Calculated properties

SnSi2Ge3 (space group Pm) was studied in r²SCAN, where its a equals 7.028 Å, its lattice constant b equals 4.052 Å, its unit cell dimension c equals 9.916 Å and its interaxial angle β in the conventional cell equals 90.01 °.